DFT results

formula  symmetry  case  functional  result
Ba1 Ce2 S5 Zn1  I4/mcm  neutral Ba vacancy, 36-atom supercell  PBEsol  calculated max. energy gap near EF 0.674 eV; calculated ε(lowest unoccupied) − ε(highest occupied) 0.000 eV
Hf1 In1 Zr6  P-6m2  -  PET-MAD-S 1.6 (machine-learned potential)  C44 26.87 GPa; isotropic Poisson ratio (VRH) 0.432